First-principles data

Compound, Functional, Remark, Enthalpy of reaction at 298 K [kJ/mol]
gas-phase ligand exchange TiCpCl3 + Zn(C2H5)2 → Ti(C2H5)CpCl2 + Zn(C2H5)Cl, r²SCAN-D4//ωB97X-D3(BJ), not checked against measurements, -3.9